Computed values

[LDA on r2SCAN+rVV10 geometries] a free-standing (111) film of 5 cation layers cut from polar orthorhombic (Pca21) Hf0.5Zr0.5O2, polar axis c, Hf and Zr in alternate planes, with 4 × (O replaced by NH) on each face per 45 Å² cell (remark: not checked against measurements; sensitive to the arrangement of H): vacuum level offset ΔE_vac (positive polar face minus negative polar face) = -1.24 eV